Simulation summary

Task: estimate the LDA result for the (11-20) surface plane of MnFe2Ni in #156 (4.9 Å film).
Answer: work function φ 4.0 eV

Q: What does vdW-DF give for the (10-10) surface plane of Sc2Rh4ZnSn in #166 (3.8 Å film) (remark: doubtful: it includes the strain energy of another functional's geometry)?
A: The surface energy γ is 1.7 J m-2.

Q: What does HSE06 give for Ti4GaN2 in #63?
A: The DOS near E_F (about ±0.4 eV) is 0.331 states/eV per atom.

Q: What does r2SCAN give for the (1 1 0) surface plane of ZrW2MoN2 in #99 (8.5 Å film)?
A: The mean nearest-neighbor separation is 2.155 Å, the film thickness (nucleus to nucleus) is 6.990 Å and the shortest interatomic distance is 2.010 Å.

Q: What does r2SCAN give for W5Cr3N8 in #156?
A: The DOS near E_F (about ±0.4 eV) is 0.397 states/eV per atom, the spin polarisation in the vicinity of the Fermi level is 18.32 % and the maximum local spin moment is 1.821 Bohr magnetons.

Task: estimate the HSE06 result for the (0 1 0) surface plane of Sc2Te3 (scandium(III) telluride) in #15 (12.2 Å film).
Answer: surface energy γ 0.3 J m-2

Task: estimate the PET-OMAD-S (machine-learned potential) result for Mg2CdN2 in #139.
Answer: C44 46.90 GPa, Poisson's ratio (Hill) 0.251, aggregate compressional wave velocity V_P 6.387 km/s, shear sound speed (polycrystalline) 3.681 km/s and Debye temperature derived from elastic moduli 520.2 K

Task: estimate the HSE06 result for the (1 0 0) surface plane of PtCu3Zn in #12 (8.2 Å film).
Answer: calculated VBM–CBM gap 0.0 eV

Task: estimate the AM05 result for Cu_Nb (site 2 of 2) in NbIr in #51 (1 in 12) (remark: doubtful: it includes the strain energy of another functional's geometry).
Answer: ΔE_sub 1.2 eV

Task: estimate the HSE06 result for Co7Ge3 in C2/m.
Answer: DOS near E_F (about ±0.2 eV) 0.213 states/eV per atom, spin polarisation in the vicinity of the Fermi level 7.57 % and maximum local spin moment 1.796 Bohr magnetons

Task: estimate the r2SCAN result for the (1 0 0) surface plane of CaPtGe in #44 (4.3 Å film).
Answer: surface energy γ 1.0 J m-2

Q: What does rev-vdW-DF2 give for an atomically thin sheet of Zn2In2S5 in #160 (2 layers)?
A: The cleavage energy E_cl is 0.8 J m-2.

Q: What does r2SCAN+rVV10 give for K16Au4TeCl11 in #139?
A: The maximum local spin moment is 0.682 Bohr magnetons.

Q: What does SevenNet-0 (machine-learned potential) give for hR24-WB3 in R-3m?
A: The lowest zone-center optical phonon frequency (negative if imaginary) is 121.7 cm-1.

Task: estimate the optB86b-vdW result for the (1 0 0) surface plane of BPSe4 in #82 (5.6 Å film).
Answer: ionization potential 5.8 eV

Q: What does r2SCAN give for the (0 1 0) surface plane of Ti2CoNiSi2 in #26 (13.8 Å film)?
A: The work function φ is 3.7 eV.